- subsurface interstitial H under the ferromagnetic Ni(111) surface, weakest-bound of 5 H_ads per cell (10.5 nm⁻²) taken to its lowest-energy H_sub site ≤ 2.15 Å deep, the rest remaining H_ads: r2SCAN+rVV10 on rescaled rev-vdW-DF2 geometries (remark: the same calculation in rev-vdW-DF2 missed its lab check on pure metals) E_rel with respect to H_ads 0.63 eV
- aqueous cleavage of the Si-Si bond of SiF-Si across the dimer of a nine-atom cage cut from Si(100) and capped with H (a cluster model of silicon) by water, pure water, 3 explicit water molecules added, via the associative pathway: B3LYP-D4/C-PCM (remark: this method missed its lab check) rise in G at 25 °C evaluated between the same two points as the ωB97M-V barrier 91.6 kJ mol⁻¹
- 2H-MoTe2 (P63/mmc), Zn on Mo's site: G₀W₀@r2SCAN + r2SCAN+rVV10 relaxation energies (remark: not converged with the cell's size; a doubtful quasiparticle; not checked against measurements) ε(0/+) − Ev 0.22 eV
- reaction Ni(dmap)2(g) + 5/3 Al(CH3)3(g) → NiAl(s) + 2/3 AlH2(dmap)(g) + 4/3 CH3N(CH3)CH2C(CH3)O(g) + 5 CH3(g), dmap: 1-dimethylamino-2-propoxide: RPBE//rev-vdW-DF2 (remark: this method missed its lab check, putting depositions too far uphill) ΔE_rxn (electronic) 6.39 eV, ΔG at 200 °C with each gas at 1 bar 2.50 eV, ΔG at 300 °C with each gas at 1 bar 1.82 eV, ΔG at 400 °C with each gas at 1 bar 1.15 eV